Formula, Symmetry, Theory, Net magnetic moment [μB per atom]
NiSr₃O₄, I4/mmm, r²SCAN+U, 0.00